DFT (LDA) gives PtZrGe in F-43m a hole conductivity effective mass (directional harmonic mean) of 0.364 m_e.

DFT-PBEsol gives Pb3Sc2O5F2 in I4/mmm (remark: doubtful) a hole conductivity effective mass (directional harmonic mean) of 0.815 m_e.